First-principles data

| Formula | Symmetry | Case | Functional | Remark | Mean electron mass [electron masses] | measured |
|---|---|---|---|---|---|---|
| ZrSi2O6 | C222 | at 1.5 GPa | DFT-LDA | - | 0.57 | - |
| fluorite cadmium fluoride | - | -4.5% uniaxial strain along [110], other dimensions held | vdW-DF-C09 | - | 0.37 | unstrained CdF2 (Fm-3m): electron mass 0.4 m_e |
| ScCu2GaO4 | P-3m1 | - | PBEsol+U | - | 0.43 | - |
| LaLuAl2O6 | I-42m | -1.5% biaxial strain in the (001) plane | GGA-PBE | - | 0.73 | - |
| TiSi4C5 | R3m | +2% biaxial strain in the (0001) plane | GGA-PBE | - | 0.83 | - |
| Mg2CdZn2O5 | R3m | +1% uniaxial strain along [11-20] | DFT-LDA | - | 0.21 | - |
| tantalum pentoxide | Pmmn | -1% uniaxial strain along [001] | GGA-PBEsol | - | 0.40 | - |
| In4BP5 | Cm | +1% biaxial strain in the (001) plane | r²SCAN | - | 0.31 | - |
| SrSc2Si2 | P4mm | - | WC | doubtful | 2.28 | - |
| Ge2Sc2Te5 | P-3m1 | - | r²SCAN | doubtful | 0.52 | - |
| Hf2ZrTiO8 | P2 | +1.6% uniaxial strain along [001], other dimensions held | GGA-PBE | - | 1.01 | - |
| InGa2AlO6 | R3 | -1.5% uniaxial strain along [1-100] | PBE+D3(BJ) | - | 0.26 | - |
| Zn3STe2 | C222 | +1.2% biaxial strain in the (001) plane | GGA-PBEsol | - | 0.11 | - |
| titanium orthosilicate | I4_1md | +0.75% biaxial strain in the (100) plane | GGA-PBEsol | - | 1.93 | - |
| YSc2Ga2N5 | R-3m | - | mBJ | - | 0.52 | - |
| Ta3NbO10 | Pmm2 | +4.5% uniaxial strain along [001] | SCAN | - | 0.62 | - |